Calculated properties

Q: What does G0W0@ωB97X-D3(BJ)//ωB97X-D3(BJ) give for gaseous CH2Cl2 (name: dichloromethane)?
A: The vertical ionization energy from occupied level 1 (counted from the HOMO, degenerate levels as one) is 11.6 eV, the vertical ionization energy from occupied level 2 (counted from the HOMO, degenerate levels as one) is 12.3 eV, the vertical ionization energy from occupied level 3 (counted from the HOMO, degenerate levels as one) is 15.4 eV, the vertical ionization energy from occupied level 4 (counted from the HOMO, degenerate levels as one) is 16.0 eV and the vertical ionization energy from occupied level 5 (counted from the HOMO, degenerate levels as one) is 17.1 eV.